Formula	System	Theory	Remark	Length of the shortest adsorbate-to-surface Mo-Al bond [Å]	Length of the shortest adsorbate-to-surface Cl-Al bond [Å]	Length of the shortest adsorbate-to-surface O-Al bond [Å]	Largest adsorption-induced change in Mo-Cl bond length [Å]	Largest adsorption-induced change in Mo-O bond length [Å]
MoO₂Cl₂ adsorption complex on clean Al(111)	coverage 0.91 per nm², intact	r2SCAN+rVV10	partly dissociated, with a bond stretched by over 18%; at best metastable, as a reacted form is lower in r2SCAN+rVV10	2.48	2.31	1.79	0.439	0.184